With ωB97M-V//ωB97X-D3(BJ), we obtain for NH2 neutral loss (HfCl(NH2)⁻ → HfCl⁻, gas phase) (remark: not checked against measurements) a dissociation energy at 0 K of 4.86 eV. Calculations on the reaction [C4H9O3P]H* + MoO2Cl2 → [C4H9O3P]MoO2Cl* + HCl at a full inhibitor layer of butylphosphonic acid (bound by BuPO3H2 + OH* → PC4H10O3* + H2O; 3.3 per nm²) on a-HfO2 with an OH site density of 6.7 sites/nm² (1.19 nm² cell) with rev-vdW-DF2//r²SCAN+rVV10 (remark: not checked against measurements; an unconfirmed saddle; one patch of a glass that a learned potential made) yield an E_TS relative to the separated reactants of 0.27 eV and an activation energy E_a referenced to the adsorbed state of 0.78 eV. With HSE06 on r²SCAN geometries, we obtain for an In atom (bonded to 5 O; to 6 O without the defect; 3.55 Å from the defect) at interstitial H (charge -1; as H on metal; nearest metals In at 1.8 Å, Ga at 2.7 Å, In at 2.8 Å, Ga at 2.9 Å and Ga at 3.1 Å) in indium gallium oxide (amorphous, 1 In per 1 Ga) (remark: such values missed their lab check, which had only other elements; a learned potential made the glass; usually not the lowest form at this charge) a C_Q(¹¹⁵In) of -338 MHz. Calculations on missing O atom near the interface of amorphous HfO2 with amorphous InGaZnO4 (6.7 Å into the amorphous InGaZnO4 from interface 2, total charge +1, reaction: H in the O vacancy → the vacancy + H on a nearby anion) with HSE (remark: one path at one site in one model; not checked against measurements) yield a barrier for the forward reaction of 1.54 eV, an E_a,rev of 0.91 eV and a ΔE = E_final − E_initial of 0.63 eV. With HSE06 on r²SCAN geometries, we obtain for an O atom (bonded to 2 Ga and 1 Zn; 2.62 Å from the defect) at interstitial H (charge -1; as H on metal; nearest metals Zn at 1.6 Å, Ga at 2.4 Å, Ga at 2.6 Å, Zn at 3.3 Å and Zn at 3.4 Å) in amorphous InGaZnO4 generated with a cooling rate of 270 K/ps (remark: such values missed their lab check; a learned potential made the glass; usually not the lowest form at this charge; includes a lasting rearrangement of the glass) a ¹⁷O NMR quadrupolar coupling parameter C_Q of 5.37 MHz. With r²SCAN, we obtain for a Ga atom (bonded to 4 O at 1.81 to 1.99 Å) in gallium zinc oxide (amorphous, 1 Ga per 2 Zn) (defect-free, quenched sample 2) (remark: such values missed their lab check; a learned potential made the glass) a NQCC C_Q for Ga-71 of 27.8 MHz and an EFG asymmetry parameter η of 0.47. Calculations on the reaction [C6H6N]* + HfCl4 → Cl* + [C6H6N]HfCl3 at a full inhibitor layer of aniline (bound by aniline → C6H6N* + ½ H2; 4.5 per nm²) on bare TiN(100) surface (1.78 nm² cell) with rev-vdW-DF2//r²SCAN+rVV10 (remark: not checked against measurements; from a constrained structure, not a true saddle; the constraint may raise the top) yield an E_TS relative to the separated reactants of 1.39 eV and an activation energy E_a referenced to the adsorbed state of 1.64 eV. With HSE06 (relaxed in HSE06), we obtain for self-trapped holes (a peroxide at charge +2) in amorphous In-Ga-Zn oxide (In:Ga:Zn = 5:1:6) (on atoms within a few Å of an O site at the top of the valence band, originally bonded to Zn at 1.99 Å, Zn at 2.01 Å, In at 2.10 Å, Zn at 2.17 Å) (remark: a learned potential made the glass; not checked against measurements, and a related check on crystals missed; one site in one model) an effective two-electron correlation energy (U_eff) of -0.75 eV. With ωB97X-D3(BJ), we obtain for the reactant complex of the gas-phase reaction Hf(CH3)2Cp2 + Si(OH)(CH3)(OSiH3)2 → Hf(OSi(CH3)(OSiH3)2)(CH3)Cp2 + CH4 (singlet; second reactant: a molecular model of a silanol beside a methyl; surface modeled: a low-k organosilicate) an entropy relative to the separated reactants at 298 K and 1 bar of -195.2 J/(mol K) and a Σq_Hirshfeld (atoms of reactant 1) of 0.04 e. Calculations on Cu2HfIn in Fm-3m (r2SCAN structure) with r²SCAN + Boltzmann transport with a constant mean free path (remark: this method missed its lab check) yield a Hall carrier concentration n_H at 295 K (from the magnitude of the mean R_H) of 2.44 ×10²² cm⁻³ and a Hall mobility per nanometre of carrier mean free path (T = 295 K) of 2.04 cm²/Vs. With r²SCAN+rVV10 on rescaled r²SCAN geometries, we obtain for the bound O–vacancy pair, with the vacancy on the Al site, in TiAl in P4/mmm (O next to 1 Al and 4 Ti, one Ti atom moved from its own site to a site of Al, including the vacancy's formation, O taken from H2O with release of H2, removed Al referred to the pure element) (remark: not checked against measurements; run without spin, though r2SCAN would give the crystal moments) a solution energy without ZPE correction of 0.37 eV and a zero-point-corrected dissolution energy (zero-point term from r²SCAN) of 0.15 eV. Calculations on wurtzite GaN with Sc on 25% of the cation sites ((0001) film at -1% biaxial strain, one quasi-random Ga36Sc12N48 cell, uniform polarization reversal through the layered hexagonal structure) with r²SCAN+rVV10 yield a P_sp (half the switching charge along c) of 126.1 μC/cm2, an average anion displacement during polarization switching, measured against the cations of 1.263 Å and an average effective charge carried by an anion during switching of -2.96 e. Calculations on the L12 Al3Sc(111) / 7 atomic planes of N-terminated rock-salt TaN(111) / L12 Al3Sc(111) junction (listed from the bottom up, matched at 4:13:4 surface cells, strained by up to 2.1%, each crystal's close-packed rows turned from the last one's by 14° then 14°, the two leads aligned) with r²SCAN (remark: an idealized interface) yield a TaN/Al3Sc interfacial spacing (Al3Sc on top) of 1.53 Å, a minimum N-Al distance at the interface between the TaN and the upper Al3Sc of 1.84 Å, a minimum N-Sc distance at the interface between the TaN and the upper Al3Sc of 2.13 Å, a minimum Ta-Al distance at the interface between the TaN and the upper Al3Sc of 2.89 Å and a minimum Ta-Sc distance at the interface between the TaN and the upper Al3Sc of 3.00 Å. Calculations on HfI4 adsorbed on native copper oxide modeled as Cu2O(100) with 5.6 bridging OH nm⁻² (1.43 nm² cell) with r²SCAN+rVV10 (remark: not checked against measurements; includes a rearrangement of the surface) yield an energy change on adsorption of the intact molecule (negative if bound) of -2.02 eV. With ωB97X-D3(BJ), we obtain for the reaction of Pt(CH2CHCH2)2 with CH3OH to form Pt(CH2CHCH2)(CH3O) and CH3CHCH2 in the gas phase a 298 K reaction entropy at 1 bar of 43.7 J/(mol K) and a change in zero-point energy on reaction of -1.7 kJ mol⁻¹. With GGA-PBEsol, we obtain for polar Pca2₁ Hf0.5Zr0.5O2 containing Ca on 3.12% of cation sites together with compensating O-site vacancies on 1.56% of O sites ((111) film at -2% biaxial strain, one quasi-random Zr16Hf15CaO63 cell, single domain, axis 1 the long one and 3 along the polarization as counted from fluorite) (remark: not checked against measurements) a stiffness tensor element c11 of 403 GPa, a stiffness tensor element c22 of 387 GPa, a stiffness tensor element c33 of 375 GPa, a stiffness tensor element c23 of 135 GPa, a stiffness tensor element c13 of 138 GPa and a stiffness tensor element c12 of 171 GPa. With PBE0-D3(BJ), we obtain for the gas-phase reaction Si(NHiPr)(OMe)3 → Si(NH2)(OMe)3 + propene (remark: not checked against measurements) a ΔH‡_298K for a single step of 292.7 kJ mol⁻¹ and a one-step entropy change on activation at 298 K and 1 bar of -10 J/(mol K). Calculations on F migration by the interstitial mechanism in RuAl in Pm-3m (at the highest saddle for diffusion in three dimensions, F next to 3 Al and 2 Ru) with r²SCAN (remark: rough, from a coarse k-mesh) yield a relaxation volume of 15.4 Å³. With PBEsol ΔSCF on r²SCAN+rVV10 geometries, we obtain for a surface Si atom (bonded to Si and Ge, and to 2 O of the adsorbate; level with the adsorbate-free surface's top heavy atom) beside intact adsorbed O3 on Si0.5Ge0.5(100)-(2×1), with one H on each dimer atom (coverage 0.82 per nm²) (remark: one random arrangement of the alloy; at best metastable, as a reacted form is lower; a bond of the surface opens) a Si 2p3/2 core-level binding energy (CLBE, from the surface's pre-adsorption vacuum level, aligned to one measured peak) of 105.61 eV and a ΔBE(Si 2p3/2) vs. the substrate peak of 1.53 eV. Calculations on the gas-phase reaction Zn(EtCp)2 → Zn(EtCp) + EtCp with a collision-limit estimate on r²SCAN-D4//PBE0-D3(BJ) (remark: not checked against measurements) yield a log10 of an upper bound on the high-pressure rate constant in s⁻¹ at 200 °C of -4.9, a log10 of an upper bound on the high-pressure rate constant in s⁻¹ at 300 °C of -0.4 and a log10 of an upper bound on the high-pressure rate constant in s⁻¹ at 400 °C of 2.8. Calculations on Li on Si's site in 4H-SiC in P63mc (4H polytype, quasi-cubic (k) Si site, neutral, 3 unpaired electrons, averaged over directions) with HSE06 (partly with r²SCAN force constants) + T-matrix and Boltzmann transport (remark: the same calculation in r2SCAN missed its lab check; leaves out scattering by the defect's spin or reorientation; the change in the bonds probably reaches beyond the atoms calculated; from a small supercell, whose images affect the defect strongly) yield a concentration of defects at which the phonon thermal conductivity at 300 K falls by 10% of 3.9e+18 cm⁻³ and a concentration of defects at which the phonon thermal conductivity at 300 K falls by 50% of 5.8e+19 cm⁻³. Calculations on the dissociation of ReOCl2 into ReOCl and Cl in the gas phase with B2GP-PLYP-D3(BJ)//ωB97X-D3(BJ) (remark: not checked against measurements) yield a bond dissociation energy D_0 of 4.39 eV. With ωB97M-V//PBE0-D3(BJ), we obtain for the gas-phase reaction AlCpI2 → AlCp + I2 (remark: this method missed its lab check on main-group barriers; the saddle lies below the separated products; the program warned about an electronic state; a bond opens before this saddle, over an unknown barrier) an activation enthalpy ΔH‡ at 298 K, one step of 286.8 kJ mol⁻¹. With transition-state theory on ωB97M-V//r²SCAN+rVV10, we obtain for the reaction O-H* + SiH(NMe2)3 → O-SiH(NMe2)2* + HNMe2 (SiH(NMe2)3 = tris(dimethylamino)silane) on model SiOCH: methylated a-SiO2, 2.8 Si-CH3 nm⁻², 1.4 OH nm⁻² (1.45 nm² cell, gas at 10 Pa) (remark: r2SCAN+rVV10 missed its lab check on sticking probabilities; a higher saddle may lie on the way; one patch of a glass that a learned potential made; the slab may have a lower form) a log10 of the net turnover frequency in s⁻¹ at 150 °C, neglecting competing reactions of 0.0, a log10 of the net turnover frequency in s⁻¹ at 250 °C, neglecting competing reactions of -0.6, a log10 of the net turnover frequency in s⁻¹ at 350 °C, neglecting competing reactions of -1.0 and a log10 of the net turnover frequency in s⁻¹ at 450 °C, neglecting competing reactions of -1.3.